| formula | case | functional | remark | result |
|---|---|---|---|---|
| thermal atomic layer deposition of NiSi2 on the silicon-terminated (111) surface of NiSi2 from Ni(1,4-diisopropyl-1,4-diazabutadiene)2 followed by Si2H6 | doses: 10 Pa for 2 s then 100 Pa for 10 s, with 5 s purges, iPr-dad: 1,4-diisopropyl-1,4-diazabutadiene | a mean-field microkinetic model on rev-vdW-DF2 (worse than guessing on published processes) | this model missed its lab check; growth from the precursor alone may be false; the model has no sink for the precursor's carbon, so any that stays limits growth; no growth of NiSi2, with solid SiC favoured; that may be false, as this functional puts deposition too far uphill | net Ni deposition per ALD cycle at 200 °C 0.00 atoms/nm²; net Si deposition per ALD cycle at 200 °C 0.00 atoms/nm² |
| In-Ga-O in the amorphous phase (In:Ga at. ratio 1:5) | Ga atom (neighbours O at 1.85, 1.88, 1.92 and 2.00 Å; nearest metal Ga at 3.18 Å; 1.77 Å from the defect) at an O vacancy (charge +1; the missing O was bonded to 1 In and 2 Ga; nearest metals Ga at 1.8 Å, In at 2.0 Å, Ga at 2.5 Å, Ga at 3.4 Å and Ga at 3.5 Å) | r2SCAN meta-GGA | a learned potential made the glass | l = 0 component of the spin population in the atom's PAW augmentation sphere 0.026 electrons; p-projected spin density integrated over the atomic PAW sphere 0.018 electrons; d-orbital spin population in the atom's PAW sphere 0.004 electrons |
| wurtzite AlN with 4.17% Lu on the cation sublattice | single-domain, fully relaxed Al46Lu2N48 supercell, one special quasi-random structure | HSE06 hybrid DFT | not checked against measurements | elastic constant C11 385 GPa; elastic constant C12 140 GPa; elastic constant C13 114 GPa; elastic constant C33 353 GPa; elastic constant C44 116 GPa |
| methylated amorphous SiO2 (a model of SiOCH), with 2.8 Si-CH3 and 1.4 OH per nm² | triethylaluminium adsorbed, 1.45 nm² cell | r²SCAN+rVV10 | one patch of a glass that a learned potential made; the slab may have a lower form | change in the surface-normal dipole moment per cell on adsorption, positive if its positive end is on the vacuum side -0.49 e Å; ZPE correction to the adsorption energy 0.07 eV; adsorption entropy ΔS_ads at 250 °C and 1 bar, harmonic approximation -212 J/(mol K) |